Formula & Space group & Case & Method & Result \\
\hline
tetragonal CoZr$_{4}$P & No. 124 & compare: mixture & BEEF-vdW & E$_{f}$ (BEEF-vdW) -0.618 eV atom⁻¹; formation energy uncertainty from the BEEF-vdW ensemble 0.064 eV atom⁻¹; spread of ΔE = E − E(competing-phase mixture) 15 meV/atom; share of ensemble functionals that energetically favor it over the mixture of competing phases 0.0 % \\
hexagonal TcMoP$_{2}$ & No. 187 & compare: mixture & BEEF-vdW & E$_{f}$ (BEEF-vdW) -0.555 eV atom⁻¹; formation energy uncertainty from the BEEF-vdW ensemble 0.156 eV atom⁻¹; spread of ΔE = E − E(competing-phase mixture) 16 meV/atom; share of ensemble functionals that energetically favor it over the mixture of competing phases 1 % \\
cubic PdMgAs & No. 216 & compare: mixture & BEEF-vdW & E$_{f}$ (BEEF-vdW) -0.493 eV atom⁻¹; formation energy uncertainty from the BEEF-vdW ensemble 0.126 eV atom⁻¹; spread of ΔE = E − E(competing-phase mixture) 33 meV/atom; share of ensemble functionals that energetically favor it over the mixture of competing phases 10 % \\
tetragonal Bi$_{3}$Sr & No. 139 & compare: mixture & BEEF-vdW & E$_{f}$ (BEEF-vdW) -0.396 eV atom⁻¹; formation energy uncertainty from the BEEF-vdW ensemble 0.087 eV atom⁻¹; spread of ΔE = E − E(competing-phase mixture) 36 meV/atom; share of ensemble functionals that energetically favor it over the mixture of competing phases 12 % \\
orthorhombic Ga$_{2}$PdLa & No. 63 & compare: unasked & BEEF-vdW & E$_{f}$ (BEEF-vdW) -0.747 eV atom⁻¹; formation energy uncertainty from the BEEF-vdW ensemble 0.063 eV atom⁻¹ \\
Th3Be2Si3H & P-62m & compare: mixture & BEEF-vdW & E$_{f}$ (BEEF-vdW) -0.582 eV atom⁻¹; formation energy uncertainty from the BEEF-vdW ensemble 0.080 eV atom⁻¹; spread of ΔE = E − E(competing-phase mixture) 38 meV/atom; share of ensemble functionals that energetically favor it over the mixture of competing phases 4 % \\
rhombohedral GaNaO$_{2}$ & No. 166 & compare: structure & BEEF-vdW & E$_{f}$ (BEEF-vdW) -1.811 eV atom⁻¹; formation energy uncertainty from the BEEF-vdW ensemble 0.205 eV atom⁻¹; uncertainty in the energy above the trial's reported lower-energy polymorph 33 meV/atom; percentage of ensemble members favoring it over the trial's reported lower-energy structure 2 % \\